{"formula": "IrPtGe2", "sg": "Pmn21", "case": "(100) surface plane, 3.7-Å-thick slab", "xc": "r2SCAN meta-GGA", "density of states within about 0.2 eV of the Fermi level [states/eV per atom]": 0.649}
{"formula": "tetragonal BaO2", "case": "(001) surface plane, 10.3-Å-thick slab", "xc": "r²SCAN+rVV10", "electron affinity [eV]": 1.9}
{"formula": "TaNbN", "sg": "P3m1", "case": "(11-20) surface plane, 6.2-Å-thick slab", "xc": "DFT (PBEsol)", "density of states within about 0.2 eV of the Fermi level [states/eV per atom]": 0.726}
{"formula": "WTiO4", "sg": "Pmn21", "case": "(100) surface, 7.1 Å film", "xc": "DFT (PBEsol)", "density of states within about 0.2 eV of the Fermi level [states/eV per atom]": 0.423}
{"formula": "WSSe", "sg": "P-6m2", "case": "point defect Nb_W (next to 6 S), 1 in every 8 substituted", "xc": "PBE+D3(BJ)", "substitution energy [eV]": -1.0}
{"formula": "gray tin (Sn)", "case": "point defect As_Sn, 1 in every 32 substituted", "xc": "DFT (PBE)", "density of states within about 0.4 eV of the Fermi level [states/eV per atom]": 0.142}
{"formula": "Cd3HgSeS3", "sg": "Pm", "xc": "PET-MAD-S 1.6+D3(BJ) (machine-learned potential)", "formation energy [eV per atom]": -0.7}
{"formula": "WMoTe4", "sg": "P21/m", "xc": "DFT-LDA", "density of states within about 0.4 eV of the Fermi level [states/eV per atom]": 0.343}